Simulation summary

α-cristobalite SiO₂(101) with a single-silanol density of 4.9 nm⁻², reaction O-Ta(NMe2)4* + N2H4 → O-Ta(NMe2)3(NHNH2)* + HNMe2 (co-reactant's ligand exchange; following O-H* + Ta(NMe2)5 → O-Ta(NMe2)4* + HNMe2; the grafted Ta is bonded to one O of the surface), computational cell spanning 1.63 nm^2 | rev-vdW-DF2//r2SCAN+rVV10 (remark: r2SCAN+rVV10 missed its lab check on barriers; a barrierless path may exist; a higher saddle may lie on the way; the saddle covers only a later part of the step) | activation barrier (from the start of the path): 0.01 eV | transition-state energy (relative to the separated reactants): -1.14 eV | overall barrier (largest rise from any state to a later one, desorption included): 0.99 eV